Calculated properties

At the PET-MAD-S 1.6 (machine-learned potential) level, substitutional Li on the Ga site (LiGa) in A15 Mo3Ga (1 in every 8 substituted) shows a substitution energy E_sub of 1.74 eV.
According to PBEsol, MgAl4 (C2/m, #12) has a volume per atom of 17.3 Å³ per atom.
At the PBEsol level, GeSn3PO7 (Pmm2, #25) (large pair separation) (remark: doubtful: it includes the strain energy of another functional's geometry) shows an energy change ΔE on forming the pair from isolated defects of 0.400 eV.
At the PBEsol level, Li2NbBiO6 (R-3, #148) (remark: without LO-TO splitting) shows a highest Γ-point phonon frequency of 750 cm^-1.
According to r2SCAN, CuAuSn(001) surface (I4/mmm, #139) (film 19.2 angstroms in thickness) has a workfunction of 4.65 eV.
According to SCAN, substitutional B on the C site (BC) in Si5C (Imm2, #44) (doped with 20% boron) has a DOS within ~0.4 eV of EF of 0.073 states/eV per atom.
According to SevenNet-0 (machine-learned potential), TiRu2GeO8 (Immm, #71) has a volume per atom of 10.6 Å³ per atom.
At the vdW-DF-cx level, substitutional S on the Br site (SBr) in CdI2-type magnesium bromide (-0.5% biaxial strain in the (0001) plane, 1/18 doping) shows a net spin magnetisation per cell of 1 μB and a maximum local spin moment of 0.684 μB.